Calculated properties

Q: What does GGA-PBE give for the (10-10) surface of WSiC2 (P63mc) (13.4 Å film)?
A: The γ_surf is 1.58 J/m².